First-principles data

When the (0 1 0) surface plane of orthorhombic MgCd2S3 (Cmc21) (7.1 Å slab) is calculated with HSE06, the E_surf is 0.42 J/m^2.

We ran EAM (force field) on the (1 0 0) surface plane of monoclinic Ag2Al (C2/c) (3.5 Å slab) and found that its E_surf is 1.18 J/m^2.

We ran LDA on the (1 1 0) surface plane of tetragonal lithium aluminum selenide (I-42d) (8.3 Å slab) and found that its E_surf is 0.62 J/m^2.

We ran N12 on the (001) surface of CoCrP2 (P21/m) (5.8 Å film) (remark: doubtful: it includes the strain energy of another functional's geometry) and found that its E_surf is 2.52 J/m^2.

When the (10-10) surface plane of hexagonal Ti6PtTe2 (P-62m) (18.7 Å slab) is calculated with r2SCAN, the E_surf is 1.34 J/m^2.

We ran PBEsol on the (11-20) surface plane of rhombohedral InBP2 (R3m) (3.6 Å slab) and found that its E_surf is 0.22 J/m^2.

When the (10-11) surface plane of rhombohedral Ti2V2W3 (R-3m) (7.5 Å slab) is calculated with PBEsol, the E_surf is 2.93 J/m^2.

We ran PET-OMat-S (machine-learned potential) on the (110) surface of MnCoGa (I4mm) (6.3 Å film) and found that its E_surf is 1.37 J/m^2.

When the (11-20) surface plane of rhombohedral ordered Hg0.2Zn0.8Te (R3m) (6.5 Å slab) is calculated with r2SCAN, the E_surf is 0.28 J/m^2.

When the (1 0 0) surface plane of tetragonal BaMgGaSn2 (I-4m2) (4.7 Å slab) is calculated with MS0 (remark: doubtful: it includes the strain energy of another functional's geometry), the E_surf is 0.66 J/m^2.

We ran SevenNet-0 (machine-learned potential) on the (1 0 0) surface plane of orthorhombic VPd5 (Cmmm) (5.8 Å slab) and found that its E_surf is 1.57 J/m^2.

We ran rev-vdW-DF2 on the (11-20) surface plane of rhombohedral LiRuO3 (R3c) (10.0 Å slab) (remark: doubtful: it includes the strain energy of another functional's geometry) and found that its E_surf is 1.30 J/m^2.

When the (010) surface of Ba2PtPd (P21/m) (4.6 Å film) is calculated with PET-OMat-S (machine-learned potential), the E_surf is 0.39 J/m^2.

We ran r2SCAN+SOC on the (100) surface of Au3SnSb2 (I4/mmm) (8.0 Å film) (remark: doubtful: it includes the strain energy of another functional's geometry) and found that its E_surf is 0.68 J/m^2.

We ran r2SCAN on the (100) surface of CaScPt2Al (I-4m2) (6.2 Å film) and found that its E_surf is 1.21 J/m^2.

We ran PET-MAD-S 1.6 (machine-learned potential) on the (001) surface of CsGaSe2 (C2/c) (11.3 Å film) and found that its E_surf is 0.37 J/m^2.